Calculated properties

Task: estimate the binary-encounter-Bethe (BEB) theory on G0W0 levels//ωB97X-D3(BJ) result for gaseous Ni(CO)(PMe3) (name: carbonyl(trimethylphosphine)nickel) (remark: not checked against measurements).
Answer: σ_ion (total, electron impact, 50 eV) 20.8 Å², σ_ion (total, electron impact, 70 eV) 22.2 Å², σ_ion (total, electron impact, 100 eV) 22.1 Å², σ_ion (total, electron impact, 200 eV) 18.5 Å², σ_ion (total, electron impact, 500 eV) 11.6 Å² and σ_ion (total, electron impact, 1000 eV) 7.29 Å²